Zn2Ga3Al3 [Immm], (010) surface, 9.9 Å film by vdW-DF3-opt2 (remark: doubtful: it includes the strain energy of another functional's geometry) -> surface energy per unit area 0.79 J m⁻²
Ca4AlSn3 [I4/mcm, No. 140], (101) surface plane, 5.3 Å film by HSE06 (remark: doubtful: it includes the strain energy of another functional's geometry) -> surface energy per unit area 0.76 J m⁻²
HfNb2MoC4 [C2/m, No. 12], (010) surface plane, 7.9 Å film by r2SCAN -> surface energy per unit area 3.13 J m⁻²
LaRuGe3 [I4mm, No. 107], (100) surface plane, 6.6 Å film by MACE-MPA-0 (machine-learned potential) -> surface energy per unit area 1.03 J m⁻²
V8Al [I4/mmm, No. 139], (110) surface plane, 18.9 Å film by PBEsol -> surface energy per unit area 2.99 J m⁻²
InGaTe [P3m1], (11-20) surface, 10.4 Å film by WC (remark: doubtful: it includes the strain energy of another functional's geometry) -> surface energy per unit area 0.37 J m⁻²
Sc5GaTe4 [I4/m, No. 87], (110) surface plane, 12.9 Å film by r2SCAN -> surface energy per unit area 0.55 J m⁻²
BaCuPS4 [I-4, No. 82], (100) surface plane, 13.5 Å film by AM05 (remark: doubtful: it includes the strain energy of another functional's geometry) -> surface energy per unit area 0.11 J m⁻²